Computed values

With PET-OMat-S (machine-learned potential), we obtain for TaWMo₂C₄ (P3m1) an elastic constant C44 of 195.9 GPa, a Poisson's ratio (Hill average) of 0.238, a longitudinal speed of sound in a polycrystal of 7.285 km/s, a transverse speed of sound in a polycrystal of 4.273 km/s and an elastic Debye temperature of 639.5 K.

With PET-OMat-S (machine-learned potential), we obtain for CdIn2SiAs4 (I-42m) an elastic constant C44 of 37.11 GPa, a Poisson's ratio (Hill average) of 0.278, a longitudinal speed of sound in a polycrystal of 4.211 km/s, a transverse speed of sound in a polycrystal of 2.335 km/s and an elastic Debye temperature of 257.4 K.